{"formula": "orthorhombic SrF2", "sg": "No. 62", "case": "(010) surface, 5.7-Å-thick slab", "xc": "DFT (PBE)", "remark": "doubtful: it includes the strain energy of another functional's geometry", "surface energy [J/m2]": 0.55, "measured": "SrF2 (fluorite, Fm-3m): surface energy 0.356 J/m² (controlled cleavage)"}
{"formula": "orthorhombic PtTiSi2", "sg": "No. 31", "xc": "RPBE", "remark": "doubtful: it includes the strain energy of another functional's geometry", "formation energy [eV/atom]": -0.52}
{"formula": "monoclinic Al2Ga4P5N", "sg": "No. 5", "case": "Ge_Ga (next to 1 N and 3 P), Ge doping level: 25%", "xc": "r2SCAN meta-GGA", "remark": "doubtful: the cells may differ in a second way, such as a distortion that only some of them made, so their differences needn't come from the stated change", "mean distance from the doped site to its 4 nearest neighbours [Å]": 2.407}
{"formula": "rhombohedral ordered In0.5Ga0.5Se", "sg": "No. 160", "xc": "DFT-LDA", "lowest optical phonon at the zone centre (negative if imaginary) [cm⁻¹]": 45.92}